Task: estimate the PET-OMAD-S+D3(BJ) (machine-learned potential) result for LuAlWO₆ (P312, No. 149) (remark: without LO-TO splitting).
Answer: top optical phonon 801 cm⁻¹